An O atom (bonded to 1 In, 1 Ga and 1 Zn; 3.82 Å from the defect) at interstitial H (charge +1; as a hydroxyl; nearest metals Zn at 2.4 Å, Zn at 2.5 Å, Zn at 2.7 Å, Ga at 3.1 Å and Ga at 3.1 Å) in amorphous In-Ga-Zn oxide (In:Ga:Zn = 1:2:1) was studied in HSE06 on r2SCAN geometries (remark: such values missed their lab check; a learned potential made the glass), where its C_Q(¹⁷O) equals 4.82 MHz.
the gas-phase dissociative electron attachment e⁻ + GaH2(NMe2) → GaH(NMe2) + H⁻ was studied in ωB97M-V//ωB97X-D3(BJ) (remark: not checked against measurements), where its thermochemical onset at 0 K equals 2.72 eV.
An O atom (bonded to 2 In and 1 Ga at 1.92 to 2.14 Å) in amorphous In-Ga-O with In:Ga = 1:2 (non-defective cell, melt-quench realization 2) was studied in HSE06 on r2SCAN geometries (remark: such values missed their lab check; a learned potential made the glass), where its C_Q(¹⁷O) equals 5.85 MHz.
the dissociation of adsorbed RuH₂(PF₃)₄ into adsorbed RuH₂(PF₃)₃ and adsorbed PF₃ on the Ru/Si-terminated (110) surface of CsCl-type RuSi was studied in RPBE//rev-vdW-DF2 (remark: the reactant is unbound in this method, so this means little), where its activation energy from the adsorbed reactant equals 0.25 eV.